According to scalar-relativistic CCSD(T), a two-atom system of uncharged H and Os in free space (lowest-energy electronic solution found, vs. two non-interacting atoms) (remark: not checked against measurements) has an interatomic potential energy U(r) at r = 0.2 Å of 1279.0 eV, an interatomic potential energy U(r) at r = 0.25 Å of 776.8 eV, an interatomic potential energy U(r) at r = 0.35 Å of 349.5 eV and an interatomic potential energy U(r) at r = 0.4 Å of 247.9 eV. At the scalar-relativistic Hartree-Fock level, a two-atom system of uncharged In and I in free space (lowest-energy electronic solution found, vs. two non-interacting atoms) (remark: not checked against measurements) shows an interatomic potential energy U(r) at r = 0.35 Å of 9502.2 eV, an interatomic potential energy U(r) at r = 0.4 Å of 6641.4 eV, an interatomic potential energy U(r) at r = 0.45 Å of 4830.3 eV, an interatomic potential energy U(r) at r = 0.5 Å of 3590.5 eV, an interatomic potential energy U(r) at r = 0.6 Å of 2040.6 eV and an interatomic potential energy U(r) at r = 0.7 Å of 1200.0 eV. At the scalar-relativistic PBE0 level, a two-atom system of uncharged B and Si in free space (lowest-energy electronic solution found, vs. two non-interacting atoms) (remark: not checked against measurements) shows an interatomic potential energy U(r) at r = 0.07 Å of 9134.8 eV, an interatomic potential energy U(r) at r = 0.1 Å of 5436.3 eV, an interatomic potential energy U(r) at r = 0.125 Å of 3821.4 eV, an interatomic potential energy U(r) at r = 0.15 Å of 2823.0 eV, an interatomic potential energy U(r) at r = 0.2 Å of 1716.7 eV and an interatomic potential energy U(r) at r = 0.25 Å of 1146.1 eV. At the scalar-relativistic r²SCAN level, a two-atom system of uncharged Lu and Bi in free space (lowest-energy electronic solution found, vs. two non-interacting atoms) (remark: not checked against measurements) shows an interatomic potential energy U(r) at r = 0.45 Å of 7796.4 eV, an interatomic potential energy U(r) at r = 0.5 Å of 5452.1 eV, an interatomic potential energy U(r) at r = 0.6 Å of 2795.8 eV, an interatomic potential energy U(r) at r = 0.7 Å of 1550.6 eV, an interatomic potential energy U(r) at r = 0.8 Å of 900.2 eV and an interatomic potential energy U(r) at r = 0.9 Å of 542.8 eV. According to scalar-relativistic PBE0, the Fe–Fe pair (neutral atoms, isolated) (lowest-energy electronic solution found, vs. two non-interacting atoms) (remark: not checked against measurements) has an interatomic potential energy U(r) at r = 1.2 Å of 18.44 eV, an interatomic potential energy U(r) at r = 1.3 Å of 11.01 eV, an interatomic potential energy U(r) at r = 1.4 Å of 6.984 eV, an interatomic potential energy U(r) at r = 1.5 Å of 4.389 eV, an interatomic potential energy U(r) at r = 1.6 Å of 2.725 eV and an interatomic potential energy U(r) at r = 1.8 Å of 0.548 eV. At the scalar-relativistic Hartree-Fock level, a two-atom system of uncharged Tc and Hg in free space (lowest-energy electronic solution found, vs. two non-interacting atoms) (remark: not checked against measurements) shows an interatomic potential energy U(r) at r = 2.6 Å of 1.153 eV. At the scalar-relativistic Hartree-Fock level, a two-atom system of uncharged Sr and Ta in free space (lowest-energy electronic solution found, vs. two non-interacting atoms) (remark: not checked against measurements; lacks spin-orbit coupling, which matters here) shows an interatomic potential energy U(r) at r = 1.8 Å of 10.51 eV, an interatomic potential energy U(r) at r = 2 Å of 5.312 eV, an interatomic potential energy U(r) at r = 2.2 Å of 2.737 eV, an interatomic potential energy U(r) at r = 2.4 Å of 1.381 eV and an interatomic potential energy U(r) at r = 2.6 Å of 0.629 eV. According to scalar-relativistic CCSD(T), a two-atom system of uncharged Zr and Cs in free space (lowest-energy electronic solution found, vs. two non-interacting atoms) (remark: not checked against measurements) has an interatomic potential energy U(r) at r = 1.4 Å of 65.28 eV, an interatomic potential energy U(r) at r = 1.5 Å of 45.33 eV, an interatomic potential energy U(r) at r = 1.6 Å of 31.66 eV, an interatomic potential energy U(r) at r = 1.8 Å of 15.19 eV, an interatomic potential energy U(r) at r = 2 Å of 7.067 eV and an interatomic potential energy U(r) at r = 2.8 Å of 0.014 eV. According to scalar-relativistic r²SCAN, an isolated pair of neutral S and Hg atoms (lowest electronic state found, relative to the separate atoms) (remark: not checked against measurements) has an interatomic potential energy U(r) at r = 0.3 Å of 7521.4 eV, an interatomic potential energy U(r) at r = 0.35 Å of 5068.4 eV, an interatomic potential energy U(r) at r = 0.4 Å of 3526.3 eV, an interatomic potential energy U(r) at r = 0.45 Å of 2504.6 eV, an interatomic potential energy U(r) at r = 0.5 Å of 1818.5 eV and an interatomic potential energy U(r) at r = 0.6 Å of 1024.3 eV. According to scalar-relativistic CCSD(T), an isolated pair of neutral K and Ag atoms (lowest electronic state found, relative to the separate atoms) (remark: not checked against measurements) has an interatomic potential energy U(r) at r = 2.2 Å of -0.109 eV and an interatomic potential energy U(r) at r = 2.4 Å of -0.935 eV. At the scalar-relativistic LDA level, an isolated pair of neutral Ca and Tc atoms (lowest electronic state found, relative to the separate atoms) (remark: not checked against measurements) shows an interatomic potential energy U(r) at r = 0.25 Å of 9035.9 eV, an interatomic potential energy U(r) at r = 0.3 Å of 5999.2 eV, an interatomic potential energy U(r) at r = 0.35 Å of 4104.7 eV, an interatomic potential energy U(r) at r = 0.4 Å of 2841.8 eV, an interatomic potential energy U(r) at r = 0.45 Å of 2036.7 eV and an interatomic potential energy U(r) at r = 0.5 Å of 1500.1 eV. At the scalar-relativistic Hartree-Fock level, an isolated pair of neutral He and Mg atoms (lowest electronic state found, relative to the separate atoms) (remark: not checked against measurements) shows an interatomic potential energy U(r) at r = 0.25 Å of 395.2 eV, an interatomic potential energy U(r) at r = 0.3 Å of 272.9 eV, an interatomic potential energy U(r) at r = 0.35 Å of 200.1 eV, an interatomic potential energy U(r) at r = 0.4 Å of 154.2 eV, an interatomic potential energy U(r) at r = 0.45 Å of 123.1 eV and an interatomic potential energy U(r) at r = 0.5 Å of 99.81 eV.